Simulation summary

## WF6 adsorbed on fluorinated β-Ga2O3(010), with 2.9 terminal F and 8.7 bridging F per nm², coverage 0.73 per nm², intact
r2SCAN+rVV10 results
remark: the surface is metastable, as it has a lower form
minimum F-Ga distance between adsorbate F and surface Ga: 2.00 Å
minimum W-F distance between adsorbate W and surface F: 2.02 Å
maximum adsorption-induced W–F bond length change: 0.185 Å